anatase cell of 8 TiO<sub>2</sub> units with 1 of its titanium atoms replaced by tellurium, stress-free, space group Cm, the ideal anatase cell's axes a ≤ b; r²SCAN+rVV10 (remark: not checked against measurements; functionals disagree on whether it's polar; the cell is polar, so this may be a frozen ferroelectric's response; includes local shifts around the defects); ionic polarisation (point-charge model, formal valences) 6.7 μC/cm2
perovskite SrTiO3 with 1 Y for Ti and 1 F for O in 4 formula units, lowest arrangement found, stress-free, space group P1, pseudocubic axes a ≤ b ≤ c; r²SCAN+rVV10 (remark: not checked against measurements; the cell is polar, so this may be a frozen ferroelectric's response; omits the quantum motion that keeps real SrTiO3 non-polar; includes local shifts around the defects); ionic polarisation (point-charge model, formal valences) 12.6 μC/cm2
TiO<sub>2</sub>:Ga (rutile, 2 Ga_Ti + 1 V_O in 8 f.u.), lowest arrangement found, (110) film clamped to the lattice of IrO2, space group P1, the ideal rutile cell's axes a ≤ b; DFT-PBEsol (remark: not checked against measurements; for one orientation of the dopants; the cell is polar, so this may be a frozen ferroelectric's response; undoped rutile TiO2 comes out much too soft; includes local shifts around the defects); ionic polarisation (point-charge model, formal valences) 19.6 μC/cm2
(110)-oriented TiO<sub>2</sub>/SiO<sub>2</sub> superlattice in the rutile structure, 2 and 2 cation planes in turn, stress-free, space group Pmma, the ideal rutile cell's axes a ≤ b; r²SCAN+rVV10 (remark: not checked against measurements; functionals disagree on whether it's polar; undoped rutile TiO2 comes out much too soft); ionic polarisation (point-charge model, formal valences) 0.0 μC/cm2
perovskite SrTiO3, (111) film at +0.5% biaxial strain, space group Cc, pseudocubic axes a ≤ b ≤ c; DFT (LDA) (remark: not checked against measurements; functionals disagree on how polar it is; the cell is polar, so this may be a frozen ferroelectric's response; omits the quantum motion that keeps real SrTiO3 non-polar); ionic polarisation (point-charge model, formal valences) 4.5 μC/cm2
rutile-structured TiO<sub>2</sub> with Ti-site co-substitution of 1 Y and 1 Sb per 8-f.u. supercell, lowest arrangement found, stress-free, space group C2, the ideal rutile cell's axes a ≤ b; DFT (LDA) (remark: not checked against measurements; functionals disagree on whether it's polar; the cell is polar, so this may be a frozen ferroelectric's response; undoped rutile TiO2 comes out much too soft; includes local shifts around the defects); ionic polarisation (point-charge model, formal valences) 4.7 μC/cm2
perovskite SrTiO3 with 7 Ca for Sr in 8 formula units, one quasi-random cell, stress-free, space group Pm, pseudocubic axes a ≤ b ≤ c; DFT (LDA) (remark: not checked against measurements; functionals disagree on how polar it is; the cell is polar, so this may be a frozen ferroelectric's response; omits the quantum motion that keeps real SrTiO3 non-polar; includes local shifts around the defects); ionic polarisation (point-charge model, formal valences) 3.1 μC/cm2
(Al + F)-doped rutile TiO<sub>2</sub> (8-f.u. cell, 1 Ti replaced with Al, 1 O replaced with F), lowest arrangement found, (110) film at +2% biaxial strain, space group P1, the ideal rutile cell's axes a ≤ b; DFT (LDA) (remark: not checked against measurements; the cell is polar, so this may be a frozen ferroelectric's response; undoped rutile TiO2 comes out much too soft; includes local shifts around the defects); ionic polarisation (point-charge model, formal valences) 1.6 μC/cm2
perovskite SrTiO3 with 4 Ca for Sr in 8 formula units, one quasi-random cell, (001) film clamped to the lattice of SrRuO3, space group Pm, pseudocubic axes a ≤ b; DFT (LDA) (remark: not checked against measurements; the perovskite cell's tilts and polarity may come from its cation order; for one orientation of the dopants; the cell is polar, so this may be a frozen ferroelectric's response; omits the quantum motion that keeps real SrTiO3 non-polar; includes local shifts around the defects); ionic polarisation (point-charge model, formal valences) 29.8 μC/cm2
BaTiO<sub>3</sub> (perovskite), (001) film at +2% biaxial strain, space group Amm2, pseudocubic axes a ≤ b; DFT (LDA) (remark: not checked against measurements; the cell is polar, so this may be a frozen ferroelectric's response); ionic polarisation (point-charge model, formal valences) 25.6 μC/cm2
anatase cell of 8 TiO<sub>2</sub> units with 1 of its titanium atoms replaced by carbon, stress-free, space group P1, the ideal anatase cell's axes a ≤ b; DFT (LDA) (remark: not checked against measurements; the cell is polar, so this may be a frozen ferroelectric's response; includes local shifts around the defects); ionic polarisation (point-charge model, formal valences) 32.6 μC/cm2
perovskite SrTiO<sub>3</sub> with 2 Sr replaced by Y and 2 Ti by Al in a supercell of 8 formula units, one quasi-random cell, stress-free, space group P1, pseudocubic axes a ≤ b ≤ c; r²SCAN+rVV10 (remark: not checked against measurements; the cell is polar, so this may be a frozen ferroelectric's response; omits the quantum motion that keeps real SrTiO3 non-polar; includes local shifts around the defects); ionic polarisation (point-charge model, formal valences) 12.1 μC/cm2